Simulation summary

1. cubic Laves phase TiCo<sub>2</sub>, substitutional silver impurity at the cobalt site (Ag<sub>Co</sub>), 1 in 16: r²SCAN+rVV10 ΔE<sub>sub</sub> 1.86 eV
2. hexagonal VRu<sub>3</sub> (P6<sub>3</sub>/mmc, No. 194): DFT (PBEsol) mean atomic volume 13.2 Å³/atom
3. Ta2Mo2Se7Te (Pm), neutral Se-on-Mo antisite (next to 6 Se), 24-atom cell: MS-PBEl DOS within ~0.4 eV of E<sub>F</sub> 0.483 states/eV per atom
4. tetragonal ZrFeNiSi<sub>2</sub> (100) surface (I-4m2, No. 119), 5.6 Å film: MACE-MPA-0 (machine-learned potential) surface energy σ 2.18 J/m^2